formula & space group & system & functional & remark & Zr 3d initial-state CLS (binding-energy scale, perfect-crystal reference) of one atom at a distance of 3.0 Å from the defect centre [eV] & Zr 3d initial-state CLS (binding-energy scale, perfect-crystal reference) of one atom at a distance of 3.1 Å from the defect centre [eV] & Zr 3d initial-state CLS (binding-energy scale, perfect-crystal reference) of one atom at a distance of 4.3 Å from the defect centre [eV] & Zr 3d initial-state CLS (binding-energy scale, perfect-crystal reference) of one atom at a distance of 4.7 Å from the defect centre [eV] \\
\hline
monoclinic ZrO2 & P21/c & La on Zr's site next to Ti on Zr's site, charge -1 & r2SCAN meta-GGA & such values missed their lab check, which had only other elements & -0.31 & -0.16 & -0.29 & -0.34 \\